Simulation summary

The hydrogen-magnesium pair (H_{i}–Mg_{Al}) in rhombohedral perovskite LaAlO3 (charge state -2, C1 symmetry) was studied in r2SCAN meta-GGA (remark: may depend on the cell's size and k-points), where its mean distance from H to 2 La neighbours (for the defect's H) equals 2.000 Å and its net spin moment equals 0 μB.